Calculated properties

Crystal & Symmetry & Case & Theory & Net spin on all the Al atoms [electrons] & Net spin on all the Nb atoms [electrons] & Net spin on all the O atoms [electrons] \\
\hline
alpha-Al2O3 & R-3c & Nb on Al's site, charge 0, spin 1, about C3 symmetry & r2SCAN on HSE06 geometries & 0.05 & 1.50 & 0.45 \\